compound & symmetry & method & remark & result \\
\hline
Bi3MoO7 & C2 & r²SCAN+U shifted to the HSE06 gap & - & n_∞ 2.56; ion-clamped dielectric constant 6.54; index of refraction at 589 nm 2.94; static electronic birefringence 0.087; birefringence (λ = 589 nm) 0.389; direct optical absorption onset E_onset at 1 μm⁻¹ 2.14 eV \\
RbNiNpSe3 & P21/m & r²SCAN+rVV10 & - & magnetization M 0.00 μ_B/atom \\
Cs₃RbCd₂Cl₈ & P-3m1 & r²SCAN & - & r2SCAN-calculated gap in the absence of spin-orbit effects 4.79 eV \\
Sc₂Pt₃Cu₃ & Pmmm & r²SCAN & - & bare Drude plasma energy 4.22 eV; lowest principal unscreened plasma frequency 3.82 eV; lowest plasmon excitation energy 12.68 eV; solar absorptance of an opaque sample 42 %; T_vis of a 10 nm film 18 %; width of the energy range where the principal components of Re ε differ in sign 0.00 eV \\
Ba₂PdNpS₆ & C2/m & r²SCAN+rVV10 & - & average Bader charge of Ba 1.53 e; average Bader charge of Pd 0.58 e; average Bader charge of Np 1.92 e; average Bader charge of S -0.93 e \\
PdTi₂Se₆ & C2/m & r²SCAN+rVV10 & - & formation energy from the elements -0.85 eV/atom \\
GdDyCu2O2S2 & P4mm & r²SCAN & 4f levels left out & energy above the convex hull 25 meV/atom; mass per unit volume 7.39 g cm⁻³; net magnetic moment excluding Dy 4f moments 0.00 μB per formula unit \\
KCO & I4/mmm & r²SCAN & elastically unstable & elastic tensor component C11 58.2 GPa; elastic tensor component C12 31.6 GPa; elastic tensor component C13 10.6 GPa; elastic tensor component C33 101 GPa; elastic tensor component C44 -9.3 GPa; elastic tensor component C66 29.3 GPa \\
K₃Mn₂F₇ & I4/mmm & HSE & - & calculated direct gap E_g^dir 5.03 eV \\
Cu₂ICl & I-42d & HSE & - & calculated E_gap 2.54 eV \\
Tl₂Ag₂ThS₄ & C2/m & r²SCAN with spin–orbit coupling & - & SOC-corrected r2SCAN band gap 1.48 eV \\
ScMgNb & P4/nmm & r²SCAN & - & CIELAB lightness L* 82; CIELAB a* 3; b* coordinate in CIELAB colour space 5; CIELAB chroma C* 6 \\